Simulation summary

Task: estimate the HISS result for an isolated sheet of BiMgSrI [#166] (1 layer).
Answer: computed smallest direct gap 2.289 eV

Task: estimate the DFT (r2SCAN) result for Mg at the In position (Mg_In) in In6Zr [#225] (1 in 24).
Answer: substitution energy -0.38 eV

Q: What does hybrid DFT (HSE06) give for monoclinic HfO2?
A: The formation energy is -3.64 eV/atom.
Measurements on HfO2 (P21/c) find a formation enthalpy of -1145 kJ/mol (monoclinic).

Q: What does DFT-PBEsol give for Mn at the Ti position (Mn_Ti) in Au2Ti [#139] (1 in 9)?
A: The substitution energy is 1.30 eV.

Q: What does DFT (LDA) give for Li at the Si position (Li_Si) in TaSi2 [#153] (1 in 18)?
A: The density of states within about 0.4 eV of the Fermi level is 0.277 states/eV per atom.

Task: estimate the r²SCAN+D3(BJ) result for La at the Lu position (La_Lu) in LuPo [#225] (1 in 16).
Answer: substitution energy -1.27 eV

Task: estimate the DFT-PBEsol result for MgAgZn2 [I-4m2] (remark: without LO-TO splitting).
Answer: highest zone-center phonon 260 cm-1

Task: estimate the HISS result for a (10-10) slab of Pd3Mo [#166] (7.9 Å film) (remark: doubtful: it includes the strain energy of another functional's geometry).
Answer: surface energy 1.92 J/m2

Q: What does optB88-vdW give for GeS2 [Fdd2]?
A: The computed band gap is 2.26 eV.
Measurements on GeS2 (amorphous) find an optical gap of 3.07 eV.

Task: estimate the HISS result for the (11-20) surface of SrYZn2Ga2 [P-3m1] (8.9 Å film).
Answer: density of states within about 0.2 eV of the Fermi level 0.399 states/eV per atom

Q: What does DFT (r2SCAN) give for Al3Ga4InP8 [#115]?
A: The computed widest gap near the Fermi level is 1.714 eV and the computed gap between filled and empty levels is 1.714 eV.

Task: estimate the DFT-PBEsol result for a (11-20) slab of Al2Ni3PdHf2 [#156] (4.1 Å film).
Answer: work function 4.45 eV

Task: estimate the r²SCAN-L result for Si at the Pt position (Si_Pt) in Al3Pt2 [#164] (1 in 18).
Answer: density of states within about 0.4 eV of the Fermi level 0.175 states/eV per atom

Task: estimate the rVV10 result for a neutral Ga vacancy (V_Ga) (site 1 of 4) in Ga4In4SeTe7 [#6] (32-atom cell, from the pure elements).
Answer: formation energy 1.56 eV

Q: What does HSEsol give for a neutral Co vacancy (site 1 of 2) in IrCo6Pt [P-6m2] (24-atom cell) (remark: doubtful: the cells may be in different spin or electronic states, so their differences needn't come from the stated change)?
A: The net spin moment of the cell is 38.65 μB.

Q: What does DFT-PBEsol give for Te at the As position (Te_As) (site 1 of 2) in Al2Ga2PAs3 [#42] (1 in 12)?
A: The substitution energy is 0.97 eV.

Task: estimate the DFT-PBEsol result for a (110) slab of ZrGeO4 [#141] (9.5 Å film).
Answer: ionization potential 7.78 eV

Q: What does MS-B86bl give for neutral vanadium on the Ti site in V2TiN [#129] (32-atom cell, from the pure elements) (remark: doubtful: it includes the strain energy of another functional's geometry)?
A: The formation energy is 1.13 eV.

Task: estimate the DFT (r2SCAN) result for Cr2As [#129].
Answer: density of states within about 0.2 eV of the Fermi level 0.994 states/eV per atom, spin polarisation near the Fermi level 62.51 % and largest spin moment on one atom 3.519 μB
In the lab, it shows an ordered moment of 0.4 μB (Cu2Sb type, for Cr, M(I) site).

Task: estimate the DFT (LDA) result for a neutral Pt vacancy in Ca2RhPt3 [R-3m] (24-atom cell, from the pure elements) (remark: doubtful: it includes the strain energy of another functional's geometry).
Answer: formation energy 2.97 eV

Task: estimate the DFT-PBEsol result for a (10-10) slab of Hf2Si [#189] (18.8 Å film).
Answer: density of states within about 0.2 eV of the Fermi level 0.675 states/eV per atom

Task: estimate the PBEsol+DMFT result for Na at the Al position (Na_Al) in Al2Ru [#70] (25% Na).
Answer: largest lasting moment of a d shell in the paramagnet 0.146 μB and largest instantaneous moment of a d shell 1.411 μB

Task: estimate the DFT (LDA) result for AlSc4YN6 [#10].
Answer: computed gap between filled and empty levels 0.076 eV

Task: estimate the SevenNet-0+D3(BJ) (machine-learned potential) result for Sb at the Mg position (Sb_Mg) in cubic Mg2Ge (1 in 32).
Answer: substitution energy 1.13 eV

Q: What does DFT (r2SCAN) give for a (10-10) slab of Cu2Si [#189] (4.0 Å film) (remark: doubtful)?
A: The density of states within about 0.2 eV of the Fermi level is 0.475 states/eV per atom.

Task: estimate the DFT (r2SCAN) result for the (11-20) surface of InAl3As3Sb [P3m1] (10.4 Å film).
Answer: electron affinity 3.80 eV

Q: What does HSE12s give for a (100) slab of CaBa8 [#139] (19.1 Å film) (remark: doubtful: it includes the strain energy of another functional's geometry)?
A: The surface energy is 0.38 J/m2.

Q: What does DFT-PBEsol give for a neutral Zn vacancy in LuCuZnAs2 [P3m1] (30-atom cell)?
A: The density of states within about 0.4 eV of the Fermi level is 0.200 states/eV per atom.

Q: What does DFT-PBEsol give for Ir2O2F3 [#15]?
A: The formation energy is -1.11 eV/atom.

Q: What does r²SCAN+rVV10 give for Ti at the Cu position (Ti_Cu) in stannite SnHgCu2Se4 [#121] (1 in 8) (remark: doubtful: it includes the strain energy of another functional's geometry)?
A: The substitution energy is -0.31 eV.

Task: estimate the hybrid DFT (HSE06) result for the (101) surface of CuSO4 [P-42c] (7.9 Å film).
Answer: electron affinity 5.76 eV

Task: estimate the SevenNet-0 (machine-learned potential) result for neutral Y on the Pt site (Y_Pt) in InAuPtY [#216] (32-atom cell, from the pure elements).
Answer: formation energy 0.95 eV